DFT results

1. BaSr3ZnAu (Pmm2): r2SCAN mean distance from Ba to its 4 nearest neighbours 3.400 Å